- reaction Ru(CH2CHCHCH2)(PhEt)* → Ru(cyclo[C(CH2CH2)CHCHCHCHCH])(CH2CHCHCH2)* + H* on Ru(10-15) precovered with 11.8 H per nm², 1.69 nm² cell, PhEt: ethylbenzene: RPBE//rev-vdW-DF2 (remark: it binds differently on the clean surface) energy of the transition state less that on the clean surface, both relative to the gas 2.17 eV
- the reaction Rh(C2H4)2(acac)* → Rh(C2H4)2* + acac* on Rh(111) precovered with 15.9 Zn per nm², 1.57 nm² cell, acac: acetylacetonate: optB88-vdW//rev-vdW-DF2 (remark: the same calculation in rev-vdW-DF2 missed its lab check on clean surfaces' barriers; DFT didn't follow the whole path; it binds differently on the clean surface) energy of the transition state less that on the clean surface, both relative to the gas 1.71 eV